compound  space group  case  method  remark  result
amorphous oxide of Ga and Zn in the atomic ratio 1:1  -  Ga atom (bonded to 4 O; 3.83 Å from the defect) at interstitial H (charge -1; as H on metal; nearest metals Zn at 1.7 Å, Zn at 1.8 Å, Zn at 2.3 Å, Zn at 2.4 Å and Zn at 2.7 Å)  LAK on r²SCAN geometries  such values missed their lab check; a learned potential made the glass; usually not the lowest form at this charge; includes a lasting rearrangement of the glass  ⁷¹Ga NMR quadrupolar coupling parameter C_Q -19.1 MHz
amorphous In-Ga-Zn oxide (In:Ga:Zn = 3:2:1)  -  O atom (neighbours Ga at 1.86 Å (which has 4 O), Ga at 1.88 Å (4 O), In at 2.07 Å (5 O)), defect-free, quenched sample 2, 1 eV broadening, energy scale calibrated to ZnO's measured peak  r²SCAN with a full core hole  such values missed their lab check; a learned potential made the glass  oxygen K-edge photoabsorption onset (defined by σ reaching 0.25 Mb) 532.80 eV; absorption-weighted mean photon energy ⟨E⟩ at the O K edge from 528 to 548 eV 538.61 eV; O K-edge NEXAFS peak position (1st of 3) 534.7 eV; O K-edge XAS peak position (peak 2 of 3) 537.2 eV; hν at O K-edge XAS peak 3 of 3 539.1 eV
*CH3C(C)OH → *CH2C(C)OH + *H over Ir(100)  -  -  rev-vdW-DF2  not checked against measurements  surface reaction energy ΔE, each adsorbate in its own cell 0.04 eV
adsorbate-free α-Al2O3(1-102)  -  ordered monolayer of the alcohol C10H5F17O (R-OH → RO* + H*, R = 1H,1H,2H,2H-perfluorodecyl, H* on a surface anion), areal density 3.08 nm⁻², 3-molecule supercell  rev-vdW-DF2  this kind of calculation missed its lab check; such changes were mostly too negative  work function change upon coating (vacuum level shift, no band bending) 0.24 eV
4H-SiC  -  Be–O complex (Be_Si–O_i), 4H polytype, charge -1, Cs symmetry, atom: the defect's O, with 1 C, 1 Si and 1 Be as neighbours  r2SCAN meta-GGA  -  on-site IFC along the stiffest principal axis (rest of the lattice fixed) 49.4 eV/Å²; on-site force constant along the intermediate principal axis (all other atoms fixed) 22.4 eV/Å²; smallest eigenvalue of the on-site force-constant matrix with all other atoms held fixed 6.04 eV/Å²
cubic ZnSe  -  Li–vacancy complex (Li_Zn–V_Se), charge +1, C3v symmetry, local vibrational mode: the only one, 2-fold degenerate  r2SCAN meta-GGA  the structure may be metastable in r2SCAN  fractional contribution of the defect's lithium atom to the kinetic energy of the mode 0.94
amorphous oxide of In and Ga in the atomic ratio 1:5  -  O atom (bonded to 2 In and 2 Ga at 1.91 to 2.36 Å), undefected host, quenched structure no. 4  LAK on r²SCAN geometries  such values missed their lab check; a learned potential made the glass; the sign means little, as η is near 1  ¹⁷O NMR quadrupolar coupling parameter C_Q -1.56 MHz
SiCl2* → SiCl* + Cl* on N-precovered, Si-terminated Mo3Si(110) (14.8 N/nm²)  -  1.35 nm² surface supercell  harmonic transition-state theory on RPBE//rev-vdW-DF2  the surface itself rearranges; the layer has a lower arrangement that the search missed; may include a further rebuilding of the surface  log10 k_fwd (s⁻¹) at 200 °C 5.3; log10 k_fwd (s⁻¹) at 300 °C 6.6; log10 k_fwd (s⁻¹) at 400 °C 7.5
amorphous oxide of In and Ga in the atomic ratio 1:1  -  O atom (bonded to 3 In and 1 Ga; 3.34 Å from the defect) at an O vacancy (charge 0; the missing O was bonded to 1 In and 2 Ga; nearest metals Ga at 1.5 Å, In at 1.6 Å, Ga at 2.6 Å, Ga at 3.3 Å and In at 3.4 Å)  HSE06 on r²SCAN geometries  such values missed their lab check; a learned potential made the glass  ¹⁷O NMR quadrupolar coupling parameter C_Q 1.78 MHz
amorphous SiO2 surface with an F coverage of 4.1 nm⁻²  -  etch step (*O)2SiF2 + Cl(g) → (*O)SiClF2 + *O• (Cl• breaking the Si-O back bond, from the Si side), Si site with initial d(Si–F) = 1.56, 1.58 Å and d(Si–O) = 1.60, 1.61 Å, 1.45 nm² supercell  transition-state theory on r²SCAN+rVV10  this method missed its lab check on barriers; a lower path may exist; one patch of a glass that a learned potential made; one site of one small amorphous model; semilocal DFT tends to lower or remove radicals' barriers; the surface is metastable, as it has a lower form  log10 of the surface reaction rate constant in s⁻¹ at 25 °C, from the adsorbed state -14.7; log10 of the surface reaction rate constant in s⁻¹ at 250 °C, from the adsorbed state -3.1; log10 of the surface reaction rate constant in s⁻¹ at 600 °C, from the adsorbed state 3.1
(111) face of bare aluminum  -  ordered monolayer of the amine C10H6F17N (R-NH2 → RNH2*, R = 1H,1H,2H,2H-perfluorodecyl), areal density 2.42 nm⁻², 1-molecule supercell  r²SCAN+rVV10 on rev-vdW-DF2 geometries  this kind of calculation missed its lab check; such changes were mostly too negative; a thicker slab binds a little more weakly  ΔΦ -1.30 eV
second transition state in the aqueous cleavage of the Si-O bond of SiF-O at a corner of the cube Si8O12, whose other corners bear H (a cluster model of SiO2) by water (helped by H3PO4)  -  3 further explicit waters, etchant at 1 mol/L, associative path; at this point: Si-O breaks and 2 H transfers  B3LYP-D4/C-PCM  -  distance between the central Si and the leaving O 1.904 Å; imaginary frequency (absolute value) 518 cm^-1
diamond cubic Si  Fd-3m  N on Si's site next to S on Si's site, net spin 0 μB at charge +1 and 1 μB at charge 0  HSE06 hybrid DFT  depends on the cell's size; such energies were too low in their lab check  vertical optical emission energy, conduction band to defect, charge +1 before capture 0.06 eV; vertical electron photoionization energy of the defect in charge state 0 0.09 eV; Eem^vert (h⁺ capture, initial q = 0) 1.05 eV; vertical absorption energy for exciting a valence band electron to the defect at charge +1 1.08 eV
RuOF4 on CH3-precovered Ru(0001) (5.9 CH3/nm²)  -  1.02 nm² surface supercell  rev-vdW-DF2  -  net atoms-in-molecules (AIM) charge of the adsorbate -1.89 e; change in work function due to adsorption 1.79 eV; highest adsorbate normal-mode frequency (harmonic approximation) 575 cm^-1
WC  P-6m2  WC-type structure, in biaxial tension in (0001), equal strains in the plane, free along its normal  RPBE  -  mean in-plane Cauchy stress at a biaxial strain of 0.8% 6.49 GPa; mean in-plane Cauchy stress at a biaxial strain of 2% 15.4 GPa; mean in-plane Cauchy stress at a biaxial strain of 4% 28.2 GPa; mean in-plane Cauchy stress at a biaxial strain of 6% 38.6 GPa; mean in-plane Cauchy stress at a biaxial strain of 8% 46.9 GPa; mean in-plane Cauchy stress at a biaxial strain of 10% 53.5 GPa
reaction Ru(CO)4* → Ru(CO)3* + CO* on Ru/Si-terminated CsCl-type RuSi(110) precovered with 5.1 Cl per nm²  -  0.97 nm² surface supercell  r²SCAN+rVV10//rev-vdW-DF2  the same calculation in rev-vdW-DF2 missed its lab check on clean surfaces' barriers; the layer rearranges into a higher form than its reference, and a lower one may exist; the barrier may be too high, as the path starts above the reactants' lowest state; the saddle has no imaginary mode on a rigid slab  activation barrier relative to the adsorbed reactant 0.79 eV
amorphous oxide of In and Zn in the atomic ratio 1:5  -  O atom (neighbours Zn at 1.99 Å (which has 4 O), Zn at 2.01 Å (3 O), Zn at 2.02 Å (4 O), In at 2.19 Å (5 O); 2.57 Å from the defect) at an O vacancy with one H 3.3 Å away (charge 0; as H on metal; the missing O was bonded to 4 Zn; the metals nearest to the vacant site are In at 1.8 Å, Zn at 2.0 Å, Zn at 2.1 Å, In at 2.5 Å and Zn at 3.4 Å)  LAK on r²SCAN geometries  not checked against measurements; a learned potential made the glass; it may ionize in a larger cell; this form is never the stable one in HSE06  isotropic component of the ¹⁷O hyperfine tensor -72.0 MHz; oxygen-17 principal hyperfine parameter A of smallest magnitude -61.5 MHz; principal ¹⁷O HFCC (middle in magnitude) -61.7 MHz; ¹⁷O HFC tensor principal value of greatest magnitude -92.9 MHz
reaction Mo((CH3)3CN)2(N(CH3)2)2(g) + 5 SiHCl3(g) → MoSi2(s) + 3 SiCl4(g) + 2 CH3C(CH2)CH3(g) + 4 HCN(g) + 6 H2(g) + 3 HCl(g)  -  -  RPBE//rev-vdW-DF2  this method missed its lab check, putting depositions too far uphill  ΔEel for the reaction 8.22 eV; reaction Gibbs energy at 200 °C with all gaseous species at partial pressures of 1 bar -1.00 eV; reaction Gibbs energy at 300 °C with all gaseous species at partial pressures of 1 bar -2.60 eV; reaction Gibbs energy at 400 °C with all gaseous species at partial pressures of 1 bar -4.20 eV
(0001)-oriented wurtzite AlN between short-circuited (110)-oriented NiAl electrodes  -  8 cation planes thick, CsCl-type NiAl strained to fit the film, abrupt single-domain model, polarized from bottom to top, with one N moved from the film's outermost layer into the electrode at the top interface, one per 42 Å², neutral cell  r²SCAN+rVV10  not checked against measurements; the electrode is strained by up to 6.0%  relaxed vacancy–Ni nearest-neighbor distance 2.29 Å; relaxed vacancy–N nearest-neighbor distance 2.92 Å; relaxed vacancy–Al nearest-neighbor distance 1.86 Å; relaxed nearest-neighbour distance from the displaced N to Ni 1.94 Å; relaxed nearest-neighbour distance from the displaced N to Al 1.90 Å
HfZrO4  Pc  La on Zr's site next to Sc on Hf's site, polar orthorhombic phase, Hf and Zr in alternate (001) planes, charge -1, spin 1/2, about C1 symmetry, nucleus: O with 1 Zr at 2.11 Å, 2 Hf at 2.13 to 2.25 Å and 1 La at 2.46 Å, 4.68 Å from the atom with the most spin  PBEsol on HSE06 geometries  this charge is never the stable one  isotropic hyperfine parameter a for ¹⁷O -2.52 MHz; ¹⁷O anisotropic hfi parameter (A∥ − a)/2 -4.23 MHz; ¹⁷O CQ -1.34 MHz; spin density integrated over the atom's Voronoi cell 0.026 electrons
cubic diamond (C)  -  Mo interstitial defect, lowest-energy structure on the migration pathway  GGA-PBEsol  the same calculation in r2SCAN missed its lab check  algebraically smallest eigenvalue of Pij, the elastic dipole tensor, in the 0 charge state (positive if the crystal expands) 37.7 eV; P2 (q = 0), elastic dipole tensor eigenvalue with P1 ≤ P2 ≤ P3 (positive for expansion) 54.1 eV; P1 in the 0 charge state (elastic dipole principal values ordered P1 ≥ P2 ≥ P3, positive for dilatation of the crystal) 96.3 eV
loss of H⁺ from the neutral complex [Ti(C2H4NO2)2(OH)2] to give [TiO(C2H4NO2)2(OH)]⁻ in water  -  ligand, in any protonation state: glycinate  r²SCAN-D4/SMD//B3LYP-D4 with 12 explicit outer waters  the same calculation in ωB97M-V/SMD missed its lab check; the method's mean absolute error on like measurements is 2.6 log units  acidity constant pK_a at 25 °C 3.0
SiO2 on Si0.75Ge0.25(001) strained to Si  -  O atom (bonded to 2 Si at 1.62 Å with an angle of 148°; 2.4 Å from the defect's centre; 5.5 Å into the amorphous SiO2 from the other interface) at an O vacancy (charge 0; 4.5 Å into the amorphous SiO2 from the interface) in a stack  r²SCAN ΔSCF on HSE06 geometries  atoms' shifts narrowly missed their lab check; one small model of the interface; the alloy is an ordered stand-in  ΔBE (O 1s, same atom, with defect minus without) -0.11 eV
non-crystalline In–Ga–Zn oxide with [In]:[Ga]:[Zn] = 1:1:4  -  O atom (bonded to 1 Ga and 2 Zn at 1.85 to 1.99 Å), undefected host, quenched structure no. 6  LAK on r²SCAN geometries  such values missed their lab check; a learned potential made the glass; the sign means little, as η is near 1  ¹⁷O NMR quadrupolar coupling parameter C_Q 3.25 MHz